First-principles data

[r2SCAN] spinel ZnGa2O4 [Fd-3m]: average volume per atom = 10.3 Å³ per atom
[r2SCAN+rVV10] beta-Zr2N2S(0001) surface: ionization energy = 6.77 eV
[r2SCAN with the gap of HSE06, with independent particles] BaLa2MnS5 [I4/mcm]: extinction coefficient k of the film at 248 nm = 1.25, optical constant n of the film at a wavelength of 248 nm = 2.75
[r2SCANh] monoclinic GaAlO3: static k value = 9.3
[HSE06] Mg4HgS5 [R-3m]: theoretical energy gap = 1.79 eV
[r2SCAN+D4] Sb2Se [P-3m1]: shear modulus G = 21 GPa, Young modulus = 52 GPa
[r2SCAN, with independent particles] Cu23Sn6 [Fm-3m]: extinction coefficient k of the film at 365 nm = 2.92, optical constant n of the film at a wavelength of 365 nm = 1.83
[r2SCAN] ζ-Ti4N3: net magnetization = 0.00 Bohr magnetons per atom
[r2SCAN] Al2Ti5N3(01-12) surface [R-3m]: workfunction = 3.76 eV
[Boltzmann equation in r2SCAN+rVV10] Mg2HgTe3 [Imm2], temperature: 300: isotropic average of the lattice thermal conductivity tensor at 300 K (Boltzmann transport, r2SCAN meta-GGA) = 1.66 W/m·K, 300 K lattice thermal conductivity (LTC) in the lowest-κ direction from r2SCAN Boltzmann transport calculations = 1.38 W/m·K, lattice thermal conductivity anisotropy ratio κ_max/κ_min at 300 K (BTE, r2SCAN) = 1.52, mean phonon Γ/ω at 300 K (r2SCAN BTE) = 3.05 %, relative coherence contribution to the lattice thermal conductivity at 300 K (BTE, r2SCAN) = 4.28 %
[r2SCAN] Y2Hf2N3(001) surface [C2/m]: surface energy per unit area = 1.80 J m⁻²
[r2SCAN+U+rVV10] Ca3Fe3SbSi2O14(10-10) surface [P321]: surface energy per unit area = 1.21 J m⁻²